Calculations on Al₄GaInSb₆ in No. 156 ((0001) biaxial strain, ε∥ = +1.6%, ε⊥ = 0) with r2SCAN+D3(BJ) yield a calculated smallest direct gap of 0.362 eV.
Calculations on CGa₂S in No. 156 ((101̄0) in-plane biaxial strain of +3.6%) with DFT (PBEsol) (remark: without LO-TO splitting) yield a top optical phonon of 607 cm⁻¹.
With DFT (PBE), we obtain for AsCeCrS in No. 129 (remark: doubtful: it includes the strain energy of another functional's geometry) an energy of formation of -0.96 eV per atom.
Calculations on NiPt in No. 187 (uniaxial strain ε = +2.4% along [0001]) with PET-OMat-S (machine-learned potential) yield an energy relative to the unstrained cell of 5.693 meV/atom and a uniaxial stress, positive in tension of 5.567 GPa.
Calculations on CuAu-ordered AlAs₂Ga in No. 115 ((001) in-plane biaxial strain of -1%) with SCAN yield a calculated smallest direct gap of 1.471 eV.
Calculations on S₃SeSnTa in No. 156 with r2SCAN+rVV10 yield a density of states within about 0.2 eV of the Fermi level of 0.322 states/eV per atom.
With PBE+U, we obtain for KNa₂O₃V in No. 62 a lattice constant a of 6.666 Å, a lattice constant b of 6.452 Å and a lattice constant c of 10.32 Å.
Calculations on rock-salt TiN in Fm-3m (-0.75% uniaxial strain along [110]) with GFN1-xTB (tight binding) yield an energy relative to the unstrained cell of 0.389 meV/atom and a uniaxial stress, positive in tension of -2.075 GPa.